Calculated properties

According to r2SCAN, lithium vanadium disulfide in R-3m, No. 166 has a decomposition energy (negative if stable) of 14 meV per atom.

At the r2SCAN+U level, Sr4Fe2O7 in C2/m, No. 12 shows a decomposition energy (negative if stable) of 26 meV per atom.

According to r2SCAN+U, nickel oxide in P63/mmc, No. 194 has a decomposition energy (negative if stable) of 79 meV per atom.

According to r2SCAN+D4, N2S6O4 in P1 has a decomposition energy (negative if stable) of 290 meV per atom.

According to r2SCAN, NaOsAsO6 in P312, No. 149 has a decomposition energy (negative if stable) of 56 meV per atom.

At the r2SCAN+rVV10 level, TeO2 in P-421m shows a decomposition energy (negative if stable) of 27 meV per atom.

According to r2SCAN+rVV10, Cu5Ti2I13 in P1, No. 1 has a decomposition energy (negative if stable) of 28 meV per atom.

According to r2SCAN, Sc2IrO6 in P42/mnm, No. 136 has a decomposition energy (negative if stable) of 47 meV per atom.

At the r2SCAN+U level, iron vanadate in Cmmm, No. 65 shows a decomposition energy (negative if stable) of 162 meV per atom.

According to r2SCAN+U+rVV10, RbCrCl3 in P4/mbm, No. 127 has a decomposition energy (negative if stable) of -11 meV per atom.

At the r2SCAN level, Zr4BeP in I422, No. 97 shows a decomposition energy (negative if stable) of -14 meV per atom.

According to r2SCAN, calcium zirconium borate in R-3c, No. 167 has a decomposition energy (negative if stable) of 21 meV per atom.

At the HSEsol level, AgGaSiS4 in I-4 shows a decomposition energy (negative if stable) of 3 meV per atom.

According to r2SCAN+U, Tl2MnF6 in P4/nmm, No. 129 has a decomposition energy (negative if stable) of 70 meV per atom.

At the r2SCAN level, RuSbO4 in I41md shows a decomposition energy (negative if stable) of -8 meV per atom.

At the r2SCAN+rVV10 level, SnAsPS in Pmn21, No. 31 shows a decomposition energy (negative if stable) of 51 meV per atom.

At the r2SCAN+U+rVV10 level, CdMnWI7 in C2, No. 5 shows a decomposition energy (negative if stable) of 50 meV per atom.

According to r2SCAN+rVV10, potassium hexachlorotantalate(V) in C2/m, No. 12 has a decomposition energy (negative if stable) of 12 meV per atom.

According to r2SCANh, half-Heusler LiCaP has a decomposition energy (negative if stable) of 92 meV per atom.

According to r2SCAN+U, MgZr5V4F30 in P-1, No. 2 has a decomposition energy (negative if stable) of 2 meV per atom.

According to r2SCAN+U+rVV10, VTcCl6 in P-1, No. 2 has a decomposition energy (negative if stable) of 49 meV per atom.

According to r2SCAN, TaMnSi in Pnma, No. 62 has a decomposition energy (negative if stable) of -84 meV per atom and a DOS at EF of 0.25 per eV per atom.

At the r2SCAN level, BaMnCuAs2 in I-4m2, No. 119 shows a decomposition energy (negative if stable) of 4 meV per atom and a DOS at EF of 0.25 per eV per atom.

According to r2SCAN+U+rVV10, FeNbI6 in P-31m, No. 162 has a decomposition energy (negative if stable) of 36 meV per atom.

At the r2SCAN+D4 level, AuAsF8 in P-1, No. 2 shows a decomposition energy (negative if stable) of 5 meV per atom.

At the r2SCAN+rVV10 level, Tl3Hg3ScO3 in C2/m shows a decomposition energy (negative if stable) of 30 meV per atom.

At the r2SCANh level, TlAcSe2 in R-3m, No. 166 shows a decomposition energy (negative if stable) of 2 meV per atom.

At the r2SCAN level, NiAs-type magnesium polonide shows a decomposition energy (negative if stable) of 52 meV per atom.

According to r2SCAN+rVV10, CrBrCl in Pmn21, No. 31 has a decomposition energy (negative if stable) of 16 meV per atom.

At the r2SCAN level, LuRuB2 in Pnma, No. 62 shows a decomposition energy (negative if stable) of -16 meV per atom and a DOS at EF of 0.58 per eV per atom.

At the r2SCAN+D4 level, (P3N3Br2Cl4)(Br2) in Cm, No. 8 shows a decomposition energy (negative if stable) of 53 meV per atom.

At the r2SCAN+D4 level, Si5Te8I2Br2 in P1, No. 1 shows a decomposition energy (negative if stable) of 31 meV per atom.